Calculated properties

Crystal  Space group  System  Functional  Remark  Result
Sn3S4Se2  P3m1  -  rVV10  without LO-TO splitting  highest phonon wavenumber at q = 0 (without LO–TO splitting) 314 cm-1
Ag2 In2 Mg2 Se5 Te1  #1  -  mBEEF  doubtful: it includes the strain energy of another functional's geometry  ΔHf -0.72 eV per atom
K1 O2 Tl1  #164  -  rMGGAC  -  directionally averaged hole effective mass (harmonic mean) 1.250 mₑ
MnSn4  Im-3m  -  r²SCAN  -  ΔHf 0.07 eV per atom
Nb5 Sn2 Ta1  #115  -  r²SCAN  -  N(E) within ~0.2 eV of EF 1.148 states/eV per atom
Mg1 S4 Zn3  #215  -  GGA-PBEsol  -  mean atomic volume 20.0 A^3/atom
Pt8Pd2ZnHg  I4/mmm  -  LDA  -  N(E) within ~0.4 eV of EF 1.176 states/eV per atom
Ru5 Si4 Ta1  #123  -  r2SCAN+SOC  -  mean atomic volume 13.0 A^3/atom
Au2 Eu1 P2 Sr1  #44  -  PET-OMat-S (machine-learned potential)  without LO-TO splitting  highest phonon wavenumber at q = 0 (without LO–TO splitting) 293 cm-1
Au4 Se5 Te1  #87  -  optB88-vdW  -  calculated VBM–CBM gap 0.00 eV
Au3 In2 Sn1  #155  -  GGA-PBEsol  -  ΔHf -0.10 eV per atom
Ba2 F1 N1  #166  at 6 GPa  HSE06  -  calculated minimum direct band gap 1.673 eV
MgGa2Se2Te2  C2  +2% biaxial strain in the (100) plane  r²SCAN  -  calculated VBM–CBM gap 1.86 eV
Ba1 H1 Li1 O1  #129  -  GGA-PBEsol  -  ΔHf -1.59 eV per atom
Cr3WSi8  C222  -  SevenNet-l3i5 (machine-learned potential)  -  ΔHf -0.33 eV per atom
O5 Ru2  #12  -  PET-OMat-S (machine-learned potential)  -  mean atomic volume 13.0 A^3/atom
C1 Ru3 Ti1  #221  -  SOGGA  -  compression modulus 303 GPa
Ga3BN2P2  P-4m2  -  GGA-PBEsol  -  mean atomic volume 13.3 A^3/atom
Ti2NbMo5  C2/m  -  r²SCAN  -  lattice parameter a 6.334 Å; lattice parameter b 8.805 Å; length of lattice vector c 5.502 Å; calculated density 8.710 g/cm³; mean nearest-neighbour (NN) spacing 2.712 Å; angle between the a and c axes of the conventional cell 123.9 deg
Sb1 Sc2 Te1  #166  -  LDA  -  wavenumber of the lowest-lying optical phonon at the Brillouin zone centre (negative if imaginary) 124.8 cm-1
TiFe2Ga  Fm-3m  -  LDA  -  total magnetic moment per atom 0.19 μB per atom
Au1 Br1 Cs2  #225  -  r²SCAN  -  compression modulus 14 GPa
Pb2 S3 Se3 Zr1  #156  -  HSE06+D3(BJ)  -  calculated minimum direct band gap 0.670 eV
Br4 I2 Rb2 S1  #12  -  evGW0@r2SCAN  -  calculated minimum direct band gap 2.726 eV